4H-SiC, silicon vacancy next to oxygen on the carbon site, 4H polytype, charge +1, spin 3/2, on the hexagonal site of C and the quasi-cubic site of Si, about Cs symmetry, nucleus: Si with 4 C at 1.84 to 1.89 Å, 1.84 Å from the atom with the most spin, mean of 3 alike; hybrid DFT (HSE06) (remark: a state with opposed spins is lower; not HSE06's ground state; the isotropic part lacks core polarization); isotropic ²⁹Si hyperfine parameter A_iso: 11.3 MHz; b(²⁹Si) (A∥ = a + 2b): 0.11 MHz
alpha-quartz SiO2 in P3221, Zr on Si's site next to a vacancy of O, charge +1, spin 1/2, about C1 symmetry, nucleus: Si with 3 O at 1.58 to 1.59 Å, with the most spin; hybrid DFT (HSE06) (remark: this charge is never the stable one; the isotropic part lacks core polarization); isotropic ²⁹Si hyperfine parameter A_iso: -378 MHz; b(²⁹Si) (A∥ = a + 2b): -31.8 MHz
Si, hafnium interstitial defect, charge +1, spin 3/2, about Td symmetry, nucleus: Si with 4 Si at 2.36 Å, 8.06 Å from the atom with the most spin, mean of 24 alike; r2SCAN on HSE06 geometries (remark: the isotropic part lacks core polarization); isotropic ²⁹Si hyperfine parameter A_iso: -2.60 MHz; b(²⁹Si) (A∥ = a + 2b): -0.07 MHz
beta-Si3N4, chromium on the silicon site, charge 0, spin 1, about Cs symmetry, nucleus: Si with 4 N at 1.73 to 1.74 Å, 3.12 Å from the atom with the most spin, mean of 2 alike; r2SCAN on HSE06 geometries (remark: the isotropic part lacks core polarization); isotropic ²⁹Si hyperfine parameter A_iso: -10.7 MHz; b(²⁹Si) (A∥ = a + 2b): -1.04 MHz
monoclinic ZrO2 in No. 14, silicon on the zirconium site, charge +1, spin 1/2, about C1 symmetry, nucleus: Si with 4 O at 1.62 to 1.70 Å, part of the defect, 3.35 Å from the atom with the most spin; r2SCAN on HSE06 geometries (remark: the isotropic part lacks core polarization); isotropic ²⁹Si hyperfine parameter A_iso: 1.12 MHz; b(²⁹Si) (A∥ = a + 2b): -0.39 MHz
sinoite (Si2N2O), hydrogen interstitial defect next to boron on the silicon site, charge +1, spin 1/2, about C1 symmetry, nucleus: Si with 1 O at 1.61 Å and 3 N at 1.69 to 1.80 Å, 1.8 Å from the atom with the most spin; DD-PBE0 on HSE06 geometries (remark: the isotropic part lacks core polarization); isotropic ²⁹Si hyperfine parameter A_iso: 25.7 MHz; b(²⁹Si) (A∥ = a + 2b): -0.24 MHz
zinc-blende SiGe in F-43m, interstitial H, an ordered alloy, charge 0, spin 1/2, about C3v symmetry, nucleus: Si with 4 Ge at 2.40 to 2.41 Å and 1 H at 2.54 Å, 5.92 Å from the atom with the most spin, mean of 3 alike; PBEsol on HSE06 geometries (remark: this charge is never the stable one; probably depends on the cell's size; sensitive to the k-mesh; the isotropic part lacks core polarization); isotropic ²⁹Si hyperfine parameter A_iso: -1.05 MHz; b(²⁹Si) (A∥ = a + 2b): -2.00 MHz